Computed values

Zr6AlO [R-3] by DFT (r2SCAN) -> formation energy per atom -0.83 eV atom⁻¹